Calculations on a sheet of TaTe2 (R3m) (3 layers) with rVV10 yield a WF of 5.09 eV.
With DFT (PBEsol), we obtain for a (001)-oriented film of LaAu (about 9 Å thick, with Si for the outermost Au) a computed band-gap energy of 0.00 eV.
Calculations on a (100)-oriented SmNi2B2C surface (I4/mmm) (5.4 Å film) with DFT (PBEsol) yield a surface energy of 2.12 J m⁻².
Calculations on a chlorine-for-sulfur substitution (site 3 of 7) in P2S7 (P-1) (1 in 28) with r²SCAN+D3(BJ) yield a computed widest gap in the density of states around E_F of 1.049 eV and a computed HOMO-LUMO energy gap ΔE_HL of 1.049 eV.
Calculations on a (11-20)-oriented In3Ga2As4Sb surface (R3m) (8.5 Å film) with r²SCAN+rVV10 yield a surface energy of 0.59 J m⁻².
Calculations on MoPt3 (Pmmm) with HSE06 hybrid DFT yield a N(E) within ~0.4 eV of E_F of 0.543 states/eV per atom.
With r2SCAN meta-GGA, we obtain for a neutral Mn-on-Cu antisite in TlCuMnSe2 (I-4m2) (25-atom cell) (remark: not the ground state) an avg. 1NN radial relaxation around the defect (+ outward, − inward) of 0.070 angstrom and a maximum host-atom displacement Δr_max of 0.103 angstrom.
With DFT-LDA, we obtain for In2GaP2Sb (I-4m2) a computed band-gap energy of 0.00 eV.
With PET-OMat-S (machine-learned potential), we obtain for the (101) face of manganese aluminum (MnAl) (P4/mmm) (6.4 Å film) a surface energy of 1.67 J m⁻².
With r²SCAN+D3(BJ), we obtain for a neutral platinum monovacancy (site 1 of 2) in ZrTa2Pt2Se10 (P3m1) (45-atom cell) an avg. 1NN radial relaxation around the defect (+ outward, − inward) of -0.186 angstrom and a maximum host-atom displacement Δr_max of 0.624 angstrom.
Calculations on a copper-for-manganese substitution in Y2MnGa3 (P63/mmc) (25% Cu) with PBEsol+DMFT yield a max. long-lived d moment (PM state) of 3.193 μB and a largest instantaneous d-shell magnetic moment of 3.431 μB.
Calculations on In substituting for Ga (next to 1 N) in Ga3N2P (P3m1) (1 in 12) with r2SCAN meta-GGA yield a substitution energy E_sub of 1.79 eV.
Calculations on a neutral sulfur monovacancy (next to 6 Y) in Y4ScS5 (I4/mmm) (50-atom cell, from the pure elements) with BEEF-vdW (remark: doubtful: it includes the strain energy of another functional's geometry) yield an E_form of 4.01 eV.
Calculations on a neutral indium monovacancy in a sheet of InSe2 (24-atom cell, In-rich) with HSE06 hybrid DFT (remark: doubtful: it includes the strain energy of another functional's geometry) yield an E_form of 4.41 eV.
With vdW-DF-cx, we obtain for a (101)-oriented FeCo3Ga2 surface (P4/mmm) (10.8 Å film) (remark: doubtful: it includes the strain energy of another functional's geometry) a surface energy of 2.95 J m⁻².
Calculations on PtSe4 (P21/c) with r²SCAN+D3(BJ)+SOC (remark: doubtful: it includes the strain energy of another functional's geometry) yield a formation energy of -0.19 eV/atom.
Calculations on a neutral Fe vacancy in MgFe2 (Fd-3m) (24-atom cell) with GAM (remark: doubtful) yield a total spin magnetic moment of the cell of 39.33 μB.
With r²SCAN+rVV10, we obtain for Mn substituting for Mo in Mo2GaC MAX phase (P63/mmc) (1 in 16) (remark: doubtful: it includes the strain energy of another functional's geometry) a substitution energy E_sub of -0.22 eV.
With DFT (PBEsol), we obtain for Sc6In2O (Fm-3m) a N(E) within ~0.4 eV of E_F of 1.011 states/eV per atom.
With DFT (PBEsol), we obtain for a tungsten-for-zirconium substitution (site 2 of 2) in LaZr4Se8 (R-3m) (1 in 16) a N(E) within ~0.4 eV of E_F of 0.380 states/eV per atom.
Calculations on a sheet of InGa3Se4 (Cm) (1 layer) with HSE06+D3 yield a computed band-gap energy of 2.65 eV.
With r2SCAN meta-GGA, we obtain for a neutral platinum monovacancy in Ca2PtGe2 (C2/m) (30-atom cell, from the pure elements) an E_form of 2.50 eV.
Calculations on SrIrGe3 (I4mm) with r²SCAN+SOC yield a N(E) within ~0.4 eV of E_F of 0.353 states/eV per atom.
Calculations on La3Bi2S (P-3m1) with r2SCAN meta-GGA yield a N(E) within ~0.2 eV of E_F of 0.383 states/eV per atom.